Calculated properties

| Crystal | Case | Method | Remark | net Bader charge of the nickel atom in the ground state [e] | Final-state Bader charge of Ni, including the core-hole charge [e] |
|---|---|---|---|---|---|
| bare Pnma-NiSi(010) (shortest cell edge along b) | surface Ni atom (bonded to H and 4 Si, and to Si of the adsorbate; 0.2 Å above the adsorbate-free surface's top heavy atom) beside intact adsorbed SiH3(NEt2), areal coverage of 0.89 per square nanometer | r2SCAN on r2SCAN+rVV10 geometries | the thin slab distorts; the surface is metastable, as it has a lower form | -0.52 | -0.12 |